Rh in place of one Mo atom 1.7 Å below the Si-terminated hexagonal MoSi2(10-11) surface | rev-vdW-DF2 | perpendicular height of rhodium measured from the outermost atoms of the clean surface: -1.92 angstrom | deviation of the rhodium atom from the regular lattice position: 0.26 angstrom | d_min(Rh–Si): 2.44 angstrom | QTAIM charge of Rh: -0.82 e | max. host atom displacement: 0.22 angstrom
Rh in place of one Mo atom 4.1 Å below the Si-terminated Mo3Si(110) surface | rev-vdW-DF2 | perpendicular height of rhodium measured from the outermost atoms of the clean surface: -4.11 angstrom | deviation of the rhodium atom from the regular lattice position: 0.05 angstrom | d_min(Rh–Mo): 2.49 angstrom | d_min(Rh–Si): 2.70 angstrom | QTAIM charge of Rh: -0.68 e | max. host atom displacement: 0.06 angstrom